Calculated properties

1. Sr2BC2N2(CN) in Cm: GGA-PBEsol density 2.99 g/cm³
2. Ba2CoO3 in C2/m: r²SCAN+U density 5.99 g/cm³
3. YIr in P63/mmc: r²SCAN density 10.33 g/cm³, energy above competing phases 483 meV/atom, cohesive energy 6.00 eV/atom, states at Fermi level 0.28 per eV per atom
4. Li2Ag2GeS4 in Ccce: r²SCAN density 3.40 g/cm³, energy above competing phases 36 meV/atom, cohesive energy 3.44 eV/atom